First-principles data

BaMg5Ga3 (Cmcm, no. 63) | r2SCAN | color coordinate L* 82 | CIE a* 2 | CIELAB b* -2 | CIE 1976 a,b chroma 3
CaLa6Mg5 (Cmmm, no. 65) | r2SCAN | color coordinate L* 82 | CIE a* 4 | CIELAB b* 3 | CIE 1976 a,b chroma 6
VMo2 (C2/m, no. 12) | r2SCAN | color coordinate L* 81 | CIE a* -2 | CIELAB b* 1 | CIE 1976 a,b chroma 2
TiPdAg (P4/nmm, no. 129) | r2SCAN | color coordinate L* 85 | CIE a* -6 | CIELAB b* 5 | CIE 1976 a,b chroma 8
EuFe2As2 (europium iron arsenide) (I4/mmm, no. 139) | r2SCAN | color coordinate L* 74 | CIE a* 2 | CIELAB b* 3 | CIE 1976 a,b chroma 4
Mg2Ag7Al2 (Imm2, no. 44) | r2SCAN | color coordinate L* 87 | CIE a* -1 | CIELAB b* -2 | CIE 1976 a,b chroma 2
BaAu4 (I4/mmm, no. 139) | r2SCAN | color coordinate L* 75 | CIE a* 4 | CIELAB b* 8 | CIE 1976 a,b chroma 9
Sr2Mg3In4 (Cmce, no. 64) | r2SCAN | color coordinate L* 85 | CIE a* 1 | CIELAB b* 3 | CIE 1976 a,b chroma 3